formula	case	theory	result
second transition state in the aqueous cleavage of the Si-O bond of Si(OH)3-OH by HF	2 further explicit waters, etchant at 1 mol/L, associative path; at this point: 2 H transfers	B3LYP-D4/C-PCM	interatomic distance r(Si-O) for the bond to the departing group 1.754 Å; modulus of the imaginary frequency ω_i 460 cm^-1
third transition state in the aqueous cleavage of the Si-O bond of SiF3-OSiH3 (a cluster model of SiO2) by HF with H3PO4	3 further explicit waters, etchant at 1 mol/L, its parts already together, associative path; at this point: 2 H transfers	B3LYP-D4/C-PCM	interatomic distance r(Si-O) for the bond to the departing group 1.791 Å; modulus of the imaginary frequency ω_i 584 cm^-1
first intermediate (IM1) of the aqueous Si(OH)3-OSiH3 + HF reaction (Si–O cleavage, SiO2 cluster model)	2 further explicit waters, etchant at 1 mol/L, associative path; at this point: adduct	B3LYP-D4/C-PCM	interatomic distance r(Si-O) for the bond to the departing group 1.787 Å; Si–F bond distance (new bond) 1.740 Å; angle between the newly formed bond and the leaving-group bond 180 deg
reactant complex of the gas-phase reaction CH3C(O)OH + Si(NH2)(OSiH3)3 → NH3 + Si(OSiH3)3(OC(O)(CH3))	singlet; second reactant: a molecular model of an amino group on oxide; surface modeled: silicon oxynitride	ωB97X-D3(BJ)	Si–O distance (bond formed in the reaction) 3.26 Å; Mayer bond index of the Si-O bond that the reaction creates 0.04
the third intermediate in the aqueous cleavage of the Si-O bond of Si(OSiH3)F2-OSiH3 (a cluster model of SiO2) by water (helped by NH4⁺)	3 further explicit waters, etchant at 1 mol/L, associative path; at this point: adduct	B3LYP-D4/C-PCM	interatomic distance r(Si-O) for the bond to the departing group 1.646 Å
second transition state in the aqueous cleavage of the Si-O bond of SiF2-O in the ring SiF2O(SiH2O)3 (a cluster model of SiO2) by acid hydrolysis with H3O⁺	3 further explicit waters, etchant at 1 mol/L, associative path; at this point: H transfer	B3LYP-D4/C-PCM	interatomic distance r(Si-O) for the bond to the departing group 1.648 Å; modulus of the imaginary frequency ω_i 391 cm^-1
second transition state in the aqueous cleavage of the Si-O bond of Si(OSiH3)2(NH2)-OSiH3 (a cluster model of silicon oxynitride) by acid hydrolysis with H3O⁺	3 further explicit waters, etchant at 1 mol/L, associative path; at this point: H transfer	B3LYP-D4/C-PCM	interatomic distance r(Si-O) for the bond to the departing group 1.645 Å; modulus of the imaginary frequency ω_i 534 cm^-1
intermediate 2 of the Si(OH)F2-OSiH3 + HF2⁻ reaction in water (Si–O scission, cluster model of SiO2)	3 further explicit waters, etchant at 1 mol/L, associative path; at this point: adduct	B3LYP-D4/C-PCM	interatomic distance r(Si-O) for the bond to the departing group 1.796 Å
gas-phase formation of SiF3OCH3 and HF from SiF4 and CH3OH by protonolysis	-	ωB97X-D3(BJ)	Si–O internuclear separation for the new bond in the first-listed product 1.60 Å; Mayer bond order of the new Si-O bond in the first product 1.29; Hirshfeld charge q(Si) in the first product 0.64 e; length of the newly formed H–F bond in the second product 0.93 Å; Mayer bond order of the new H-F bond in the second product 0.97
first intermediate in the aqueous cleavage of the Si-O bond of Si(OH)F2-OSiH3 (a cluster model of SiO2) by F⁻	3 further explicit waters, etchant at 1 mol/L, associative path; at this point: adduct	B3LYP-D4/C-PCM	interatomic distance r(Si-O) for the bond to the departing group 1.681 Å
second transition state in the aqueous cleavage of the Si-O bond of Si(CH3)2(OH)-OSi(OH)3 (a cluster model of a low-k organosilicate) by HF	3 further explicit waters, etchant at 1 mol/L, associative path; at this point: Si-O breaks and H transfer	B3LYP-D4/C-PCM	interatomic distance r(Si-O) for the bond to the departing group 2.018 Å; modulus of the imaginary frequency ω_i 243 cm^-1
first transition state in the aqueous cleavage of the Si-O bond of Si(OH)2-O in the ring Si(OH)2O(SiH2O) (a cluster model of strained SiO2) by water	3 further explicit waters, in pure water, associative path; at this point: Si-O forms	B3LYP-D4/C-PCM	interatomic distance r(Si-O) for the bond to the departing group 1.696 Å; modulus of the imaginary frequency ω_i 51 cm^-1; Si-O distance (forming bond) 2.621 Å; entering group–reaction centre–leaving group angle 81 deg
the gas-phase protolysis SiCl4 + H2O → SiCl3OH + HCl	-	ωB97X-D3(BJ)	Si–O internuclear separation for the new bond in the first-listed product 1.62 Å; Mayer bond order of the new Si-O bond in the first product 1.32; Hirshfeld charge q(Si) in the first product 0.40 e; length of the newly formed H–Cl bond in the second product 1.28 Å; Mayer bond order of the new H-Cl bond in the second product 0.99
the second transition state in the aqueous cleavage of the Si-O bond of Si(OH)3-OSi(OH)3 (a cluster model of SiO2) by water (helped by NH3)	3 further explicit waters, etchant at 1 mol/L, associative path; at this point: Si-O breaks	B3LYP-D4/C-PCM	interatomic distance r(Si-O) for the bond to the departing group 2.301 Å; modulus of the imaginary frequency ω_i 179 cm^-1
the second transition state in the aqueous cleavage of the Si-O bond of Si(OH)3-OSi(OH)3 (a cluster model of SiO2) by acid hydrolysis with H3O⁺	3 further explicit waters, etchant at 1 mol/L, associative path; at this point: Si-O breaks and H transfer	B3LYP-D4/C-PCM	interatomic distance r(Si-O) for the bond to the departing group 2.097 Å; modulus of the imaginary frequency ω_i 347 cm^-1
the product complex of the gas-phase ligand exchange Cu(acac)2 + SiH2Cl2 → Cu(acac)Cl + SiH2ClOC(CH3)(CHC(CH3)(O))	doublet; acac: acetylacetonate	ωB97X-D3(BJ)	Si–O distance (bond formed in the reaction) 1.72 Å; Mayer bond index of the Si-O bond that the reaction creates 1.55
third transition state in the aqueous cleavage of the Si-O bond of SiF2-O in the ring SiF2O(SiH2O)3 (a cluster model of SiO2) by acid hydrolysis with H3O⁺	3 further explicit waters, etchant at 1 mol/L, associative path; at this point: H transfer	B3LYP-D4/C-PCM	interatomic distance r(Si-O) for the bond to the departing group 1.826 Å; modulus of the imaginary frequency ω_i 501 cm^-1
first transition state in the aqueous cleavage of the Si-O bond of SiF3-OAs(OH)2 (a cluster model of arsenic-doped oxide) by HF2⁻	3 further explicit waters, etchant at 1 mol/L, associative path; at this point: Si-O forms and H transfer	B3LYP-D4/C-PCM	interatomic distance r(Si-O) for the bond to the departing group 1.584 Å; modulus of the imaginary frequency ω_i 45 cm^-1; Si-O distance (forming bond) 2.699 Å; entering group–reaction centre–leaving group angle 79 deg
first transition state in the aqueous cleavage of the Si-O bond of SiF3-OGe(OH)3 (a cluster model of SiGe's oxide) by HF	3 further explicit waters, etchant at 1 mol/L, associative path; at this point: Si-F forms	B3LYP-D4/C-PCM	interatomic distance r(Si-O) for the bond to the departing group 1.583 Å; modulus of the imaginary frequency ω_i 66 cm^-1; Si-F distance (forming bond) 2.580 Å; entering group–reaction centre–leaving group angle 82 deg
third transition state in the aqueous cleavage of the Si-O bond of SiF3-OSiH3 (a cluster model of SiO2) by water (helped by F⁻)	3 further explicit waters, etchant at 1 mol/L, associative path; at this point: 2 H transfers	B3LYP-D4/C-PCM	interatomic distance r(Si-O) for the bond to the departing group 1.795 Å; modulus of the imaginary frequency ω_i 699 cm^-1
second intermediate in the aqueous cleavage of the Si-O bond of Si(OH)F2-OSi(OH)3 (a cluster model of SiO2) by HF2⁻ with NH4⁺	3 further explicit waters, etchant at 1 mol/L, its parts already together, associative path; at this point: adduct	B3LYP-D4/C-PCM	interatomic distance r(Si-O) for the bond to the departing group 1.720 Å
the first transition state in the aqueous cleavage of the Si-O bond of SiF3-OB(OH)3⁻ (a cluster model of borosilicate glass) by water (helped by H3PO4)	3 further explicit waters, etchant at 1 mol/L, associative path; at this point: Si-O forms	B3LYP-D4/C-PCM	interatomic distance r(Si-O) for the bond to the departing group 1.570 Å; modulus of the imaginary frequency ω_i 92 cm^-1; Si-O distance (forming bond) 2.534 Å; entering group–reaction centre–leaving group angle 83 deg
gas-phase reaction Si(CH3)3(OCH3) + Si(OH)(OSiH3)3 → Si(OH)(CH3)3 + Si(OCH3)(OSiH3)3	second reactant: a molecular model of a lone silanol; surface modeled: silica	ωB97X-D3(BJ)	distance between the Si and O atoms of the reacting bond in the first reactant 1.66 Å; Si-O Mayer BO (reacting bond, reactant 1) 1.12; net charge on the Si atom in reactant 1 by Hirshfeld partitioning 0.43 e; R_Si–O (reacting bond in reactant 2) 1.63 Å; Mayer's bond order for the reacting silicon-oxygen bond in the second-listed reactant 1.34; reaction-site Si charge in the second reactant from Hirshfeld population analysis 0.61 e
third intermediate in the aqueous cleavage of the Si-O bond of Si(OSiH3)2(NH2)-OSiH3 (a cluster model of silicon oxynitride) by H3PO4	3 further explicit waters, etchant at 1 mol/L, associative path; at this point: adduct	B3LYP-D4/C-PCM	interatomic distance r(Si-O) for the bond to the departing group 1.709 Å